First-principles data

| compound | space group | case | functional | result |
|---|---|---|---|---|
| Mg3Ga13 | Amm2, No. 38 | - | r2SCAN meta-GGA | lattice constant a 8.008 Å; length of lattice vector b 8.506 Å; cell length c 8.449 Å |
| Bi2MoO6 | P42/mnm | - | r2SCAN meta-GGA | lattice constant a 5.033 Å; cell length c 10.28 Å |
| NbRhAu | I4mm | - | r2SCAN meta-GGA | lattice constant a 3.373 Å; cell length c 8.643 Å; theoretical density 13.27 g/cm3; average distance from each atom to its closest neighbor 2.715 Å; smallest interatomic separation 2.685 Å |
| Sc2Ti2BiSb | I4mm, No. 107 | - | r2SCAN meta-GGA | lattice constant a 4.074 Å; cell length c 15.55 Å |
| Ru2Al3 | I4/mmm, No. 139 | Li replacing Ru, 25% Li | r2SCAN meta-GGA | lattice constant a 3.067 Å; cell length c 14.61 Å; mean distance between the dopant and its 14 nearest neighbours 2.798 Å; ΔV/V (per-atom volumes) 1.615 % |
| Mg2Zn4S5Te | P3, No. 143 | - | r2SCAN meta-GGA | lattice constant a 6.881 Å; cell length c 6.427 Å |
| HfNi6Ge6 | P6/mmm, No. 191 | - | r2SCAN meta-GGA | lattice constant a 5.068 Å; cell length c 7.721 Å; theoretical density 9.342 g/cm3; average distance from each atom to its closest neighbor 2.444 Å; smallest interatomic separation 2.419 Å |
| Ag2AlAsS4 | P1, No. 1 | Pb replacing As, 1 in 4 | DFT (PBEsol) | lattice constant a 5.129 Å; length of lattice vector b 6.050 Å; cell length c 6.541 Å; mean distance between the dopant and its 4 nearest neighbours 2.753 Å; ΔV/V (per-atom volumes) 3.527 % |
| Ta2NbVN4 | P-6m2, No. 187 | B replacing N (next to 3 Ta and 3 V), 1 in 16 | r2SCAN meta-GGA | lattice constant a 2.917 Å; cell length c 11.27 Å; mean distance between the dopant and its 6 nearest neighbours 2.185 Å; ΔV/V (per-atom volumes) 0.975 % |
| HfTiMoSi6 | P2 | - | r2SCAN meta-GGA | lattice constant a 4.755 Å; length of lattice vector b 6.569 Å; cell length c 4.759 Å |
| Ca3Al2As4 | C2/c | - | r2SCAN meta-GGA | lattice constant a 12.99 Å; length of lattice vector b 10.11 Å; cell length c 6.636 Å |
| FeIr5In4 | P4/mmm, No. 123 | - | DFT (PBEsol) | lattice constant a 3.010 Å; cell length c 17.51 Å; theoretical density 15.45 g/cm3; average distance from each atom to its closest neighbor 2.730 Å; smallest interatomic separation 2.580 Å |
| Zn3STe2 | Imm2, No. 44 | - | HSE06 hybrid DFT | lattice constant a 4.181 Å; length of lattice vector b 12.54 Å; cell length c 5.880 Å; theoretical density 5.205 g/cm3; average distance from each atom to its closest neighbor 2.460 Å; smallest interatomic separation 2.353 Å |
| CdHg2Zn5S8 | P3m1, No. 156 | Sb replacing S (site 5 of 8), 1 in 24 | r2SCAN meta-GGA | lattice constant a 3.933 Å; cell length c 26.37 Å; mean distance between the dopant and its 4 nearest neighbours 2.580 Å; ΔV/V (per-atom volumes) 1.425 % |
| MnFeBr4 | R-3m, No. 166 | - | r2SCAN+rVV10 | lattice constant a 3.769 Å; cell length c 37.48 Å |
| HfPd9Sn2 | P4/mmm | - | r2SCAN meta-GGA | lattice constant a 3.995 Å; cell length c 11.99 Å |
| KInP | P-1, No. 2 | - | HSE06 hybrid DFT | lattice constant a 10.94 Å; length of lattice vector b 4.221 Å; cell length c 7.728 Å; theoretical density 3.502 g/cm3; average distance from each atom to its closest neighbor 2.841 Å; mean P–neighbor distance (3 nearest neighbors) 2.650 Å |
| Fe2Pd5 | P-1, No. 2 | Al replacing Fe, 1 in 8 | r2SCAN meta-GGA | lattice constant a 4.638 Å; length of lattice vector b 6.560 Å; cell length c 7.111 Å; mean distance between the dopant and its 12 nearest neighbours 2.720 Å; ΔV/V (per-atom volumes) 0.154 % |
| YNi2Zn3 | P6/mmm, No. 191 | Sr replacing Y, 1 in 6 | r2SCAN meta-GGA | lattice constant a 5.147 Å; cell length c 3.988 Å; mean distance between the dopant and its 18 nearest neighbours 3.205 Å; ΔV/V (per-atom volumes) 1.395 % |
| V2OF4 | P-1, No. 2 | Ti replacing vanadium, 1 in 8 | HSE06 hybrid DFT | lattice constant a 4.891 Å; length of lattice vector b 5.573 Å; cell length c 6.803 Å; mean distance between the dopant and its 6 nearest neighbours 1.955 Å; ΔV/V (per-atom volumes) 2.131 % |
| L21 Co2FeSi | - | Cr replacing Fe, 1 in 8 | DFT (PBEsol) | lattice constant a 5.557 Å; mean distance between the dopant and its 8 nearest neighbours 2.439 Å; ΔV/V (per-atom volumes) 0.365 % |
| Co2HfSi2 | I4/mmm | Cu substituting for Si, 1 in 10 | r2SCAN meta-GGA | lattice constant a 3.712 Å; cell length c 9.513 Å; mean distance between the dopant and its 5 nearest neighbours 2.312 Å; ΔV/V (per-atom volumes) 0.301 % |
| W3Mo2Si10 | I4/mmm, No. 139 | As replacing Si (site 3 of 5), 5% As | r2SCAN meta-GGA | lattice constant a 3.217 Å; cell length c 39.13 Å; mean distance between the dopant and its 10 nearest neighbours 2.645 Å; ΔV/V (per-atom volumes) 0.788 % |
| CdIn2S2Se2 | C2 | Cl substituting for S, 1 in 10 | r2SCAN meta-GGA | lattice constant a 8.239 Å; length of lattice vector b 11.47 Å; cell length c 5.845 Å; mean distance between the dopant and its 3 nearest neighbours 2.706 Å; ΔV/V (per-atom volumes) 1.881 % |